Simulation summary

Q: What does r2SCAN+rVV10 give for CoCp2 adsorbed on hydroxylated anatase TiO2(001), with 4.7 terminal OH per nm² (coverage 0.78 per nm², intact) (remark: the gap nearly closes, so it's sensitive to the cell and method; the real surface's reconstruction is left out)?
A: The shortest non-bonded adsorbate H to surface Ti distance is 2.94 angstrom, the largest-magnitude change in Co-C bond length on adsorption (signed) is -0.095 angstrom and the largest C-C bond length change, adsorbed minus free molecule is 0.019 angstrom.